DFT results

* bare W(110) versus amorphous SiO2 with 4.1 OH per nm², initial uptake of tetraisopropoxohafnium after the inhibitor aniline (100 Pa; a full layer wherever it stays), precursor at 10 Pa: transition-state theory on rev-vdW-DF2//r2SCAN+rVV10 (no better than guessing on published processes) (remark: this method missed its lab check on sticking probabilities; first steps on ideal surfaces, not a film's selectivity; one patch of a glass that a learned potential made; the slab has a lower form; this approach missed its lab check on selectivity; uptake on W(110) may be too high) log10(R_W(110)/R_SiO2) for uptake at 150 °C 0.0, log10(R_W(110)/R_SiO2) for uptake at 250 °C -0.4, log10(R_W(110)/R_SiO2) for uptake at 350 °C -1.7